First-principles data

## AlAs (space group F4̄3m), substitutional Be on the Al site at the Al-core 90° Shockley partial, Burgers vector 1/6⟨112⟩, line along ⟨110⟩, glide plane (111), core structure: glide set, with the double-period reconstruction, one defect per 16.1 Å of line
DFT (r2SCAN) results
remark: this method missed its lab check in Si; includes the potential of a charged line, which depends on the cell
dislocation binding energy with the Fermi level at the middle of the band gap, positive if attractive, defect charge -1 in the bulk and +1 at the dislocation core: 0.70 eV
dislocation binding energy of the defect with charge -1, positive if attractive: -0.26 eV

## Si (space group Fd3̄m), gallium on the silicon site at the undissociated 60° dislocation, Burgers vector 1/2⟨110⟩, line along ⟨110⟩, glide plane (111), core structure: glide set, with a 5/7 ring and its core atoms paired along the line, one defect per 15.4 Å of line
DFT (r2SCAN) results
remark: this method missed its lab check; the clean dislocation would itself be charged
dislocation binding energy of the defect with charge -1, positive if attractive: 0.61 eV

## GaAs (space group F-43m), Si on As's site at the Ga core of the Frank partial of vacancy type, Burgers vector 1/3⟨111⟩, line along ⟨110⟩, fault plane (111), lowest core structure found, one defect per 16.0 Å of line
DFT (r2SCAN) results
remark: this method missed its lab check in Si; includes the potential of a charged line, which depends on the cell
dislocation binding energy of the defect with charge -1, positive if attractive: 0.24 eV

## CSi (space group P6₃mc), substitutional Cl on the C site at the C-core 90° Shockley partial in the basal plane, 4H polytype, Burgers vector 1/3⟨1-100⟩, line along ⟨11-20⟩, glide plane (0001), core structure: glide set, with the double-period reconstruction, one defect per 12.3 Å of line
HSE06 on r²SCAN geometries results
remark: the same calculation in r2SCAN missed its lab check in Si
defect–dislocation interaction energy, attraction counted as positive, Fermi energy 0.49 eV above the valence band edge: 1.37 eV
defect–dislocation interaction energy, attraction counted as positive, Fermi energy 2.91 eV above the valence band edge: 4.12 eV

## Ag (space group Fm3̄m), Mn solute substituting for Ag at the edge dislocation with Burgers vector 1/2⟨110⟩, dislocation with b = 1/2⟨110⟩ lying along ⟨112⟩ in the (111) slip plane, defect–image distance 9.9 Å along the line
r²SCAN on PBEsol geometries results
remark: this method missed its lab check; only the best place tried, as it's hardly bound or is repelled
defect–dislocation binding energy, positive for attraction: -0.01 eV

## GaP (space group F4̄3m), H_i at the 30° P-core Shockley partial, Burgers vector 1/6⟨112⟩, line along ⟨110⟩, glide plane (111), core structure: glide set, with its core atoms paired along the line, one defect per 15.4 Å of line
DFT (r2SCAN) results
remark: this method missed its lab check in Si; includes the potential of a charged line, which depends on the cell
dislocation binding energy with the Fermi level at the middle of the band gap, positive if attractive, defect charge +1 in the bulk and -1 at the dislocation core: 1.96 eV
dislocation binding energy of the defect with charge +1, positive if attractive: 0.31 eV
dislocation binding energy of the defect with charge -1, positive if attractive: 2.17 eV

## Ge (space group Fd3̄m), substitutional Ti on the Ge site at the 90° Shockley partial dislocation, Burgers vector 1/6⟨112⟩, line along ⟨110⟩, glide plane (111), core structure: glide set, with the double-period reconstruction, one defect per 16.1 Å of line
HSE06 on r²SCAN geometries results
remark: the same calculation in r2SCAN missed its lab check in Si; an electronic state is unsure
dislocation binding energy of the defect with charge -1, positive if attractive: 1.27 eV
dislocation binding energy of the defect with charge 0, positive if attractive: 1.06 eV

## Au (space group Fm-3m), Mo on Au's site at the 1/2⟨110⟩ 60° dislocation, Burgers vector 1/2⟨110⟩, line along ⟨110⟩, glide plane (111), one defect per 8.7 Å of line
r²SCAN on PBEsol geometries results
remark: this method missed its lab check in other metals; relaxed with another moment than this method's; only the best place tried, as it's hardly bound or is repelled
defect–dislocation binding energy, positive for attraction: -0.07 eV

## GaSb (space group F4̄3m), O_i at the 30° Ga-core Shockley partial, Burgers vector 1/6⟨112⟩, line along ⟨110⟩, glide plane (111), core structure: glide set, with its core atoms paired along the line, one defect per 17.3 Å of line
HSE06 on r²SCAN geometries results
remark: the same calculation in r2SCAN missed its lab check in Si; an electronic state is unsure
dislocation binding energy of the defect with charge 0, positive if attractive: 1.06 eV

## Ta (space group Im-3m), Nb on Ta's site at the 1/2⟨111⟩ 71° mixed dislocation, Burgers vector 1/2⟨111⟩, line along ⟨111⟩, glide plane (110), one defect per 8.5 Å of line
r²SCAN on PBEsol geometries results
remark: this method missed its lab check
defect–dislocation binding energy, positive for attraction: 0.05 eV

## Pt (space group Fm3̄m), Au solute substituting for Pt at the edge dislocation with Burgers vector 1/2⟨110⟩, dislocation with b = 1/2⟨110⟩ lying along ⟨112⟩ in the (111) slip plane, defect–image distance 9.6 Å along the line
r²SCAN on PBEsol geometries results
remark: this method missed its lab check in other metals
defect–dislocation binding energy, positive for attraction: 0.31 eV

## Nb (space group Im-3m), Os on Nb's site at the 1/2⟨111⟩ screw dislocation, Burgers vector 1/2⟨111⟩, line along ⟨111⟩, one defect per 8.5 Å of line
r²SCAN on PBEsol geometries results
remark: this method missed its lab check in other metals; only the best place tried, as it's hardly bound or is repelled
defect–dislocation binding energy, positive for attraction: -0.05 eV

## GaN (space group P6₃mc), Y_Ga at the perfect basal screw dislocation, Burgers vector 1/3⟨11-20⟩, line along ⟨11-20⟩, core structure: shuffle set, in the middle of a six-membered ring, one defect per 12.7 Å of line
DFT (r2SCAN) results
remark: this method missed its lab check in Si
dislocation binding energy of the defect with charge 0, positive if attractive: 1.73 eV

## InP (space group F-43m), Mg on In's site at the In core of the 90° Shockley partial, Burgers vector 1/6⟨112⟩, line along ⟨110⟩, glide plane (111), core structure: glide set, with the double-period reconstruction, one defect per 16.7 Å of line
DFT (r2SCAN) results
remark: this method missed its lab check in Si; includes the potential of a charged line, which depends on the cell
defect–dislocation interaction energy, attraction counted as positive, Fermi energy 0.54 eV above the valence band edge: 0.57 eV
defect–dislocation interaction energy, attraction counted as positive, Fermi energy 1.03 eV above the valence band edge: 0.00 eV

## AlSb (space group F4̄3m), substitutional Te on the Sb site at the Sb-core 30° Shockley partial, Burgers vector 1/6⟨112⟩, line along ⟨110⟩, glide plane (111), core structure: glide set, with its core atoms paired along the line, one defect per 17.5 Å of line
HSE06 on r²SCAN geometries results
remark: the same calculation in r2SCAN missed its lab check in Si; the core shifts or is rebuilt, so it depends on the defects' spacing; includes the potential of a charged line, which depends on the cell
defect–dislocation interaction energy, attraction counted as positive, Fermi energy 0.14 eV above the valence band edge: -0.04 eV
defect–dislocation interaction energy, attraction counted as positive, Fermi energy 1.01 eV above the valence band edge: 1.07 eV

## AsB (space group F4̄3m), N_As substitutional defect at a 90° Shockley partial with B core, Burgers vector 1/6⟨112⟩, line along ⟨110⟩, glide plane (111), core structure: glide set, with the double-period reconstruction, one defect per 13.5 Å of line
HSE06 on r²SCAN geometries results
remark: the same calculation in r2SCAN missed its lab check in Si
dislocation binding energy of the defect with charge 0, positive if attractive: 0.95 eV

## OZn (space group P6₃mc), Na_Zn at the perfect basal screw dislocation, Burgers vector 1/3⟨11-20⟩, line along ⟨11-20⟩, core structure: shuffle set, in the middle of a six-membered ring, one defect per 12.9 Å of line
HSE06 on r²SCAN geometries results
remark: the same calculation in r2SCAN missed its lab check in Si
defect–dislocation interaction energy, attraction counted as positive, Fermi energy 0.03 eV above the valence band edge: 0.61 eV
defect–dislocation interaction energy, attraction counted as positive, Fermi energy 2.46 eV above the valence band edge: 0.61 eV

## W (space group Im-3m), In on W's site at the 1/2⟨111⟩ 71° mixed dislocation, Burgers vector 1/2⟨111⟩, line along ⟨111⟩, glide plane (110), one defect per 8.2 Å of line
DFT (PBEsol) results
remark: the same calculation in r2SCAN missed its lab check
defect–dislocation binding energy, positive for attraction: 1.16 eV

## AlN (space group P63mc), Ni on Al's site at the threading mixed (a+c) dislocation, Burgers vector 1/3⟨11-23⟩, line along [0001], glide plane (1-100), lowest core structure found, one defect per 10.0 Å of line
DFT (r2SCAN) results
remark: this method missed its lab check in Si; may not be converged with the cell's size
dislocation binding energy of the defect with charge -1, positive if attractive: 1.90 eV
dislocation binding energy of the defect with charge 0, positive if attractive: 1.96 eV
dislocation binding energy of the defect with charge -2, positive if attractive: 3.17 eV

## Ru (space group P63/mmc), V on Ru's site at the basal ⟨a⟩ edge dislocation, Burgers vector 1/3⟨11-20⟩, line along ⟨1-100⟩, glide plane (0001), one defect per 9.3 Å of line
r²SCAN on PBEsol geometries results
remark: this method missed its lab check in other metals
defect–dislocation binding energy, positive for attraction: 0.42 eV

## C (space group Fd3̄m), substitutional Co on the C site at the 90° Shockley partial dislocation, Burgers vector 1/6⟨112⟩, line along ⟨110⟩, glide plane (111), core structure: glide set, with the double-period reconstruction, one defect per 10.1 Å of line
dielectric-dependent r²SCAN hybrid on r²SCAN geometries results
remark: the same calculation in r2SCAN missed its lab check in Si
dislocation binding energy of the defect with charge 0, positive if attractive: 3.06 eV